formula	case	method	remark	⁷¹Ga C_Q [MHz]
amorphous InGaZnO4 (cooled at 3 K/ps)	Ga atom (bonded to 4 O; 3.95 Å from the defect) at an O vacancy (charge +2; the missing O was bonded to 2 In, 1 Ga and 1 Zn; nearest metals In at 2.3 Å, Zn at 2.4 Å, In at 2.4 Å, Ga at 2.7 Å and Zn at 3.2 Å)	HSE06 on r2SCAN geometries	such values missed their lab check; a learned potential made the glass	-23.1